First-principles data

Calculations on Ru2IrNi2Al5 in P4mm (uniaxial strain ∥ [100]: -1.5%) with PBEsol yield a cell volume per atom of 12.6 Å^3/atom.

With rSCAN, we obtain for SnCSi6 in P-42m a calculated band-gap energy of 0.00 eV.

With r2SCAN, we obtain for Cu5ZnSe in P4/mmm (on the lattice of Ni5ZnSe) an electronic density of states near the Fermi level (within about 0.2 eV) of 0.252 states/eV per atom.

Calculations on Ta2Zr2MoP5 in P-6m2 with PBEsol yield a cell volume per atom of 16.2 Å^3/atom.